Relaxed structures from a DFT study of Cl substituting for Sc at the metastable form of the coincidence interface of Al3Sc(111) with N-terminated wurtzite AlN(000-1)

They can include metastable forms and reference structures, such as a clean host or a free molecule. Learned potentials proposed many of the starting structures, and made any amorphous part.

A slab (Al133N52Sc27, net moment 8.2 μB), relaxed in r2SCAN with the first 42 atoms held:
212
Lattice="11.5584 0 0 -5.7792 10.0099 0 0 0 37.69" pbc="T T F"
N 8.051 0.807 13.53
N -0.331 1.564 13.531
Al 9.42 2.101 13.467
N 8.975 3.933 13.534
N 4.977 0.054 13.588
N 2.796 2.352 13.649
N 5.889 3.166 13.575
N 0.543 4.616 13.584
N 3.635 5.432 13.571
N -1.694 6.969 13.589
N 1.389 7.705 13.645
N 4.478 8.525 13.577
N -3.926 9.286 13.589
N 6.724 6.248 13.651
Al 3.196 0.533 14.184
Al 6.301 1.373 14.181
Al 0.986 2.839 14.209
Al 4.128 3.683 14.192
Al 7.207 4.435 14.203
Al -1.216 5.163 14.187
Al 1.875 5.885 14.189
Al 4.902 6.737 14.185
Al -3.457 7.501 14.184
Al -0.384 8.271 14.18
Al 2.717 9.033 14.196
Al 5.828 9.775 14.185
Al -2.169 7.077 16.733
Al -3.611 9.604 16.727
Al -0.705 9.588 16.729
Al 6.504 2.029 16.802
Al 0.692 2.117 16.83
Sc 3.564 2.085 16.826
Al 5.026 4.549 16.766
Al 7.94 4.536 16.832
Al -0.761 4.61 16.803
Al 2.16 4.64 16.764
Sc 6.538 7.043 16.824
Sc 0.753 7.132 16.829
Al 3.672 7.075 16.76
Al 2.222 9.6 16.828
Al 5.111 9.616 16.797
Sc 9.395 2.08 16.916
N 3.197 0.56 6.543
N 4.081 3.641 6.535
N 1.849 5.937 6.541
N 4.965 6.726 6.502
N -3.476 7.491 6.544
N -0.372 8.258 6.521
N 6.308 1.322 6.554
N 0.954 2.855 6.593
N 7.194 4.409 6.556
N -1.257 5.18 6.567
N 2.743 9.027 6.561
N 5.852 9.805 6.62
Al 5.027 0.025 6.837
N 9.418 2.099 6.816
Al -1.644 6.962 6.844
Al 4.573 8.498 6.847
Al 8.044 0.843 6.875
Al -0.34 1.572 6.862
Al 2.69 2.372 6.865
Al 5.874 3.063 6.859
Al 9.017 3.919 6.877
Al 0.475 4.614 6.851
Al 3.677 5.483 6.854
Al 6.685 6.227 6.853
Al 1.35 7.754 6.86
Al -3.972 9.305 6.88
N 4.938 0.047 8.812
Al 9.409 2.093 8.835
N 2.8 2.338 8.8
N 5.852 3.176 8.799
N 0.547 4.694 8.817
N 3.613 5.411 8.801
N 6.763 6.225 8.795
N -1.725 6.995 8.816
N 1.422 7.725 8.798
N 4.479 8.503 8.818
N -3.885 9.273 8.817
N 8.06 0.767 8.89
N 8.933 3.927 8.89
N -0.351 1.591 8.97
Al 6.275 1.336 9.184
Al 0.999 2.885 9.186
Al -1.245 5.202 9.197
Al 4.957 6.719 9.204
Al -0.378 8.264 9.207
Al 5.85 9.776 9.172
Al 3.201 0.551 9.297
Al 4.082 3.639 9.289
Al 7.175 4.444 9.291
Al 1.856 5.946 9.293
Al -3.467 7.489 9.297
Al 2.735 8.998 9.297
N 3.184 0.56 11.219
N 6.266 1.353 11.15
N 1.027 2.88 11.163
N 4.085 3.642 11.205
N 7.165 4.452 11.204
N -1.225 5.2 11.16
N 1.861 5.949 11.211
N 4.963 6.714 11.171
N -3.479 7.484 11.22
N -0.361 8.263 11.181
N 2.719 8.991 11.211
N 5.865 9.748 11.152
Al 8.03 0.789 11.546
Al -0.317 1.567 11.457
N 9.405 2.106 11.456
Al 4.971 0.05 11.641
Al 8.966 3.957 11.552
Al 0.534 4.645 11.644
Al -1.687 6.975 11.644
Al 4.513 8.511 11.639
Al 2.766 2.359 11.68
Al 5.865 3.14 11.658
Al 3.638 5.439 11.653
Al 6.725 6.234 11.682
Al 1.392 7.724 11.68
Al -3.935 9.283 11.657
Al 5.072 7.934 19.15
Sc 0.757 0.442 19.226
Al 3.628 0.4 19.17
Sc 6.516 0.377 19.221
Al 9.42 0.397 19.204
Al -0.712 2.944 19.208
Al 2.158 2.945 19.174
Al 5.071 2.905 19.157
Al 7.925 2.907 19.208
Sc -2.195 5.431 19.223
Al 0.716 5.419 19.155
Sc 3.618 5.42 19.226
Al 6.494 5.392 19.175
Al -3.595 7.937 19.168
Al -0.733 7.924 19.17
Al 2.205 7.921 19.173
Sc 3.631 8.75 21.548
Al -5.041 8.763 21.549
Sc -2.159 8.755 21.549
Al 5.071 1.24 21.561
Al 7.95 1.242 21.57
Al -0.705 1.25 21.569
Al 2.181 1.254 21.561
Sc 6.504 3.746 21.567
Al -2.164 3.759 21.574
Sc 0.73 3.763 21.556
Al 3.619 3.753 21.561
Al -3.603 6.249 21.56
Al 5.066 6.248 21.555
Al -0.718 6.258 21.56
Al 2.18 6.255 21.562
Al 0.733 8.754 21.563
Al 0.731 2.087 23.925
Sc 3.625 2.086 23.927
Al 6.515 2.079 23.94
Sc 9.401 2.085 23.939
Al -0.721 4.59 23.938
Al 2.175 4.587 23.924
Al 5.072 4.582 23.93
Al 7.959 4.587 23.948
Al -2.159 7.088 23.932
Sc 0.735 7.09 23.943
Al 3.627 7.086 23.914
Sc 6.509 7.088 23.898
Al -3.6 9.592 23.91
Al -0.712 9.589 23.923
Al 2.174 9.596 23.923
Al 5.066 9.592 23.92
Sc 3.627 5.421 26.25
Sc 0.738 0.408 26.269
Al 3.636 0.427 26.284
Sc 6.514 0.398 26.274
Al 9.393 0.421 26.297
Al -0.734 2.926 26.324
Al 2.178 2.93 26.297
Sc -2.132 5.425 26.31
Al 0.737 5.432 26.313
Al 6.523 5.383 26.311
Al -3.614 7.897 26.262
Al -0.697 7.916 26.331
Al 2.178 7.919 26.306
Al 5.081 7.903 26.273
Al 5.116 2.928 26.354
Al 7.936 2.924 26.406
Al -0.679 1.241 28.622
Al 2.153 1.273 28.644
Al 3.7 3.73 28.632
Al 2.274 6.186 28.604
Al 7.903 6.194 28.603
Sc 3.644 8.72 28.624
Sc -2.246 8.784 28.599
Al 5.112 1.25 28.707
Al 7.896 1.254 28.703
Sc 0.697 3.805 28.661
Al 9.299 3.759 28.713
Al 5.142 6.128 28.652
Al -5.06 8.781 28.656
Al 0.707 8.802 28.777
Al -0.793 6.335 28.863
Al 9.477 2.025 30.828
Al 5.147 4.514 30.92
Al 1.09 6.919 30.878
Sc 6.667 7.078 30.943
Al 6.491 1.912 31.041
Sc 3.632 2.049 31.005
Al 0.762 2.062 30.966
Al 2.38 4.535 30.972
Al 3.801 6.951 31.045
Al 5.145 9.605 31.017
Al -3.763 9.711 31.083
Sc -0.786 9.199 31.202
Sc 2.276 9.533 31.35

A slab (Al133ClN52Sc26, net moment 7.3 μB), relaxed in r2SCAN with the first 42 atoms held:
212
Lattice="11.5584 0 0 -5.7792 10.0099 0 0 0 37.69" pbc="T T F"
N 8.051 0.807 13.53
N -0.331 1.564 13.531
Al 9.42 2.101 13.467
N 8.975 3.933 13.534
N 4.977 0.054 13.588
N 2.796 2.352 13.649
N 5.889 3.166 13.575
N 0.543 4.616 13.584
N 3.635 5.432 13.571
N -1.694 6.969 13.589
N 1.389 7.705 13.645
N 4.478 8.525 13.577
N -3.926 9.286 13.589
N 6.724 6.248 13.651
Al 3.196 0.533 14.184
Al 6.301 1.373 14.181
Al 0.986 2.839 14.209
Al 4.128 3.683 14.192
Al 7.207 4.435 14.203
Al -1.216 5.163 14.187
Al 1.875 5.885 14.189
Al 4.902 6.737 14.185
Al -3.457 7.501 14.184
Al -0.384 8.271 14.18
Al 2.717 9.033 14.196
Al 5.828 9.775 14.185
Al -2.169 7.077 16.733
Al -3.611 9.604 16.727
Al -0.705 9.588 16.729
Al 6.504 2.029 16.802
Al 0.692 2.117 16.83
Sc 3.564 2.085 16.826
Al 5.026 4.549 16.766
Al 7.94 4.536 16.832
Al -0.761 4.61 16.803
Al 2.16 4.64 16.764
Sc 6.538 7.043 16.824
Sc 0.753 7.132 16.829
Al 3.672 7.075 16.76
Al 2.222 9.6 16.828
Al 5.111 9.616 16.797
Sc 9.395 2.08 16.916
Cl -0.957 9.95 3.976
Al 4.977 0.065 6.148
N 3.184 0.565 6.518
N 4.071 3.64 6.537
N -1.265 5.181 6.549
N 1.84 5.939 6.542
N 4.954 6.726 6.508
N -3.49 7.495 6.542
N -0.379 8.264 6.521
N 6.299 1.322 6.55
N 7.187 4.41 6.559
N 2.74 9.03 6.559
N 0.942 2.853 6.704
N 5.842 9.812 6.741
N 9.413 2.101 6.84
Al 8.058 0.824 6.896
Al -0.356 1.577 6.886
Al 2.693 2.363 6.876
Al 5.862 3.092 6.877
Al 9.006 3.926 6.875
Al 0.462 4.625 6.861
Al 3.668 5.479 6.857
Al 6.675 6.223 6.851
Al -1.692 6.93 6.865
Al 1.399 7.754 6.881
Al 4.551 8.495 6.859
Al -3.962 9.312 6.892
N 2.813 2.335 8.806
N 5.853 3.16 8.803
N 0.538 4.719 8.822
N 3.608 5.408 8.805
N 6.758 6.229 8.796
N -1.715 7.01 8.805
N 1.391 7.729 8.797
N 4.451 8.486 8.83
N -3.873 9.265 8.821
N 4.961 0.031 8.906
N 8.04 0.775 8.884
Al 9.385 2.109 8.864
N 8.929 3.943 8.891
N -0.383 1.6 9.077
Al 1.005 2.9 9.126
Al 5.845 9.759 9.106
Al 6.262 1.326 9.215
Al -1.247 5.21 9.207
Al 4.949 6.713 9.214
Al 3.211 0.545 9.278
Al 4.08 3.635 9.296
Al 7.171 4.447 9.288
Al 1.851 5.949 9.299
Al -3.469 7.492 9.303
Al -0.382 8.27 9.266
Al 2.717 9.003 9.294
N 1.032 2.895 11.14
N 5.861 9.732 11.128
N 3.176 0.561 11.217
N 6.264 1.357 11.171
N 4.085 3.643 11.208
N 7.158 4.455 11.202
N -1.231 5.203 11.163
N 1.86 5.955 11.213
N 4.96 6.712 11.175
N -3.478 7.482 11.221
N -0.364 8.253 11.211
N 2.708 8.995 11.208
Al -0.337 1.573 11.27
N 9.385 2.11 11.443
Al 4.96 0.053 11.636
Al 8.023 0.789 11.563
Al 8.957 3.961 11.556
Al 0.534 4.641 11.64
Al 4.512 8.516 11.631
Al -3.946 9.288 11.649
Al 2.754 2.36 11.67
Al 5.861 3.144 11.664
Al 3.636 5.437 11.655
Al 6.721 6.236 11.683
Al -1.695 6.971 11.661
Al 1.393 7.723 11.694
Sc 0.754 0.442 19.227
Al 3.626 0.398 19.17
Sc 6.515 0.378 19.223
Al 9.418 0.395 19.205
Al -0.714 2.944 19.207
Al 2.156 2.945 19.172
Al 5.069 2.906 19.155
Al 7.923 2.908 19.205
Sc -2.197 5.431 19.225
Al 0.716 5.419 19.154
Sc 3.618 5.42 19.227
Al 6.492 5.393 19.173
Al -3.597 7.937 19.171
Al -0.733 7.924 19.17
Al 2.205 7.921 19.174
Al 5.071 7.935 19.151
Al -0.706 1.249 21.57
Al 5.067 1.239 21.561
Al 7.95 1.24 21.568
Al 2.179 1.252 21.561
Sc 6.499 3.746 21.552
Al -2.167 3.759 21.569
Sc 0.73 3.761 21.552
Al 3.617 3.754 21.561
Al 5.064 6.25 21.562
Al -3.608 6.254 21.563
Al -0.719 6.259 21.558
Al 2.181 6.254 21.562
Al -5.041 8.759 21.56
Sc -2.158 8.756 21.551
Al 0.731 8.753 21.563
Sc 3.628 8.75 21.554
Al 0.733 2.081 23.922
Sc 3.62 2.08 23.928
Al 6.509 2.074 23.925
Sc 9.4 2.08 23.935
Al -0.718 4.59 23.925
Al 2.174 4.585 23.919
Al 5.07 4.58 23.917
Al 7.955 4.581 23.925
Al -2.157 7.093 23.931
Sc 0.729 7.089 23.933
Al 3.623 7.088 23.917
Sc 6.516 7.087 23.932
Al -3.594 9.587 23.926
Al -0.716 9.586 23.936
Al 2.167 9.591 23.927
Al 5.066 9.589 23.927
Sc 0.732 0.416 26.281
Al 3.629 0.406 26.317
Sc 6.523 0.406 26.299
Al 9.398 0.43 26.313
Al -0.716 2.918 26.287
Al 2.173 2.913 26.285
Al 5.069 2.897 26.282
Al 7.961 2.907 26.305
Sc -2.146 5.423 26.276
Al 0.733 5.427 26.296
Sc 3.639 5.414 26.264
Al 6.53 5.424 26.296
Al -3.583 7.928 26.312
Al -0.707 7.923 26.346
Al 2.165 7.913 26.295
Al 5.076 7.926 26.289
Sc 6.458 3.739 28.625
Al 9.346 3.74 28.621
Al 3.62 3.759 28.642
Al 2.251 6.209 28.58
Sc 3.591 8.747 28.627
Al 2.127 1.24 28.68
Al 5.085 1.222 28.681
Al 10.836 1.236 28.655
Sc 0.704 3.767 28.651
Al -3.569 6.233 28.693
Al 5.072 6.249 28.655
Al -0.733 6.274 28.735
Al -5.058 8.78 28.684
Al 7.953 1.276 28.767
Sc -2.201 8.779 28.777
Al 0.705 8.763 28.754
Al 0.958 6.966 30.776
Al 9.627 2.322 30.9
Al 0.763 2.067 31.049
Sc 3.651 2.061 30.951
Al 2.286 4.591 31.005
Al 8.118 4.598 31.018
Al 3.701 7.041 30.993
Sc 6.608 7.086 31.012
Al 5.087 9.64 30.988
Al 4.995 4.673 31.052
Al -3.803 9.737 31.144
